| Formula | Case | Functional | Remark | Energy of reaction between the separated reactants and the separated products [eV] | E_des(product) [eV] |
|---|---|---|---|---|---|
| amorphous AlOF | ligand transfer F* + Sn(acac)2 → acac* + SnF(acac), which hands acac to a top Al atom (originally bonded to 4 F and 2 O), 1.39 nm² cell | r²SCAN+rVV10 | not checked against measurements; one site of one small amorphous model; the product has a lower form; the starting site has a lower form | 1.15 | 0.94 |